Calculated properties

formula & case & theory & average Zn–Te bond length [Å] & average Zn–N bond length [Å] & shortest intermolecular H···H distance [Å] & shortest intermolecular carbon–hydrogen contact distance [Å] & shortest intermolecular C···C distance [Å] \\
\hline
solid Zn(tmeda)(C3H9SiTe)2 (C3H9SiTe has SMILES C[Si](C)(C)[Te-]) & P21/c molecular crystal, primitive cell of 4 formula units, disorder represented by an ordered model & rev-vdW-DF2 & 2.593 & 2.206 & 2.22 & 2.85 & 3.47 \\